Calculations on MgCdZn2Se4 [R3m] (on the lattice of MgCdZn2S4) with r2SCAN meta-GGA yield a lowest zone-centre optic mode frequency (negative when imaginary) of 10.00 cm-1, a mean clamped-ion dielectric constant of 5.823 and a directionally averaged long-wavelength refractive index of 2.413.

Calculations on hexagonal YSi2 (+3.6% uniaxial strain along [1-100], other dimensions held) with DFT-LDA yield a lowest zone-centre optic mode frequency (negative when imaginary) of 144.7 cm-1.

Calculations on TaHfMo2P4 [Amm2] with DFT (PBEsol) yield a lowest zone-centre optic mode frequency (negative when imaginary) of 102.8 cm-1, an EPC constant λ of 0.177 and an electron mean free path λ (300 K) of 11.12 nm.

Calculations on Pb3GeSSe3 [Cm] (on the lattice of Pb3SnSSe3) with PET-MAD-S 1.6 (machine-learned potential) yield a lowest zone-centre optic mode frequency (negative when imaginary) of -51.54 cm-1.